Calculated properties

Within MACE-MPA-0 (machine-learned potential), Hf₂CoPtSi₄ (Pm) ((001) in-plane biaxial strain of +3%) (remark: doubtful: it relaxed to a cell whose proportions differ from the given one's by over 8%) is found to have a total energy per atom referenced to zero strain of 13.82 meV/atom and an average in-plane normal stress (+ tensile, − compressive) of 4.396 GPa. A sheet of Hf3TiS8 was studied in r2SCAN, where its ionization energy equals 6.59 eV. Sn₃Ge₃Si₆N₁₆ (P1) ((010) in-plane biaxial strain of -0.75%) was studied in PBEsol, where its effective mass of electrons equals 0.34 mₑ. Mg3Zn5S8 (Pm) (+2% biaxial strain in the (100) plane) was studied in r2SCAN, where its lattice parameter a equals 6.610 Å, its lattice parameter b equals 3.954 Å, its c equals 12.93 Å, its calculated density equals 3.224 g/cm3, its mean nearest-neighbour (NN) spacing equals 2.368 Å and its min. Zn–1NN distance equals 2.335 Å.